DFT results

Task: estimate the BLYP result for Sr2NiAl2Ga [P-6m2].
Answer: second-order elastic constant C33 53.38 GPa, second-order elastic constant C44 21.46 GPa, Poisson's ratio (Voigt–Reuss–Hill average) 0.281, aggregate compressional wave velocity V_P 4.413 km s⁻¹, S-wave velocity of the polycrystalline material 2.435 km s⁻¹ and Debye temperature Θ_D from the average sound velocity 271.2 K

Q: What does PET-OMat-S (machine-learned potential) give for Pd2Cu2Zn [I4/mmm]?
A: The bulk modulus is 145 GPa.

Q: What does DFT-r2SCAN give for MgScCu4 [F-43m] (+2% strain along the [111] axis, no transverse cell relaxation)?
A: The near-Fermi-level density of states (DOS, window half-width ≈ 0.2 eV) is 0.494 states/eV per atom, the strain energy per atom is 3.665 meV atom⁻¹ and the uniaxial stress σ (positive in tension) is 3.933 GPa.

Q: What does PET-OMat-S (machine-learned potential) give for Cr7Ge [Pm-3] (-0.5% equibiaxial strain in (001))?
A: The strain energy per atom is 0.839 meV atom⁻¹ and the direction-averaged in-plane stress σ_ip (positive for tension) is -2.250 GPa.

Task: estimate the DFT-r2SCAN result for α-Sn [Fd-3m].
Answer: near-Fermi-level density of states (DOS, window half-width ≈ 0.2 eV) 0.032 states/eV per atom

Q: What does DFT-PBEsol give for chalcopyrite zinc germanium nitride (+1% equibiaxial strain in (001))?
A: The lowest zone-centre optic mode frequency (negative when imaginary) is 165.8 cm⁻¹.

Q: What does DFT-PBEsol give for TiCuAl [Imma]?
A: The near-Fermi-level density of states (DOS, window half-width ≈ 0.2 eV) is 0.828 states/eV per atom, the DOS spin polarization near E_F is -16.96 %, the modulus of rigidity (Hill average) is 84.15 GPa, the Young's modulus (Voigt–Reuss–Hill average) is 209.0 GPa, the highest spin moment of any atom is 0.706 μ_B and the Poisson's ratio (Voigt–Reuss–Hill average) is 0.242.

Q: What does DFT-HSE06 give for ScGe2NbO8 [I-4] (remark: doubtful)?
A: The orientationally averaged effective hole mass (harmonic average) is 1.533 m_e.

Task: estimate the DFT-r2SCAN result for ε-Ti2N [P42/mnm] (-1.5% uniaxial strain along [110]) (remark: without LO-TO splitting).
Answer: highest-frequency Γ mode without LO–TO splitting 652 cm⁻¹

Task: estimate the G0W0+BSE result for TlBiF6 [R-3m].
Answer: binding energy of the lowest zero-momentum exciton 1.548 eV, optical gap (lowest bright exciton) 3.727 eV and BSE refractive index at 589 nm 1.735

Task: estimate the DFT (LDA) result for AlB2-type titanium diboride [P6/mmm] (-1.2% equibiaxial strain in (10-10)).
Answer: near-Fermi-level density of states (DOS, window half-width ≈ 0.2 eV) 0.130 states/eV per atom

Task: estimate the PET-OMat-S (machine-learned potential) result for YHfB4 [P6/mmm].
Answer: volume per atom 10.9 Å^3/atom